First-principles data

## erbium niobate in I-4m2, +1.5% biaxial strain in the (001) plane
PBEsol results
lattice constant a: 4.053 Å
lattice constant c: 10.61 Å
density: 6.176 g/cm³
mean distance to the nearest neighbour: 2.012 Å
shortest distance from O to its first shell of neighbours: 1.946 Å
longest distance from O to its first shell of neighbours: 2.146 Å